First-principles data

HgSn2As2 in C2/m
functional: r²SCAN+rVV10
calculated energy gap: 0.00 eV